Calculations on NbMoN2 in P-6m2 with PET-MAD-S 1.6 (machine-learned potential) yield a lowest optical phonon at the zone centre (negative if imaginary) of 145.0 cm⁻¹.